## trigonal S5 Se3 Sn4 [P3m1], biaxial ε_∥ = -0.5%, (0001) plane
PBE+D3(BJ) results
volume: 23.6 Å³ per atom